DFT results

a ferroelectric o-phase (Pca21) HfO₂ (111) layer between two grounded Ru (0001) contacts (6 cation planes thick, hcp Ru strained to fit the film, abrupt single-domain model, polarization counted from cubic fluorite, with 1/2 O added and 1/2 H added for each outermost cation at its top interface, polarized toward the top interface, at the interface that the polarization points toward) was studied in r2SCAN+rVV10 (remark: not checked against measurements), where its areal density of H(film)–Ru(electrode) contacts equals 8.9 per nm², its d_min(H_film–Ru_electrode) equals 1.69 angstrom, its average H(film)–Ru(electrode) contact distance equals 1.80 angstrom, its areal density of O(film)–Ru(electrode) contacts equals 20.1 per nm², its d_min(O_film–Ru_electrode) equals 1.96 angstrom and its average O(film)–Ru(electrode) contact distance equals 2.16 angstrom.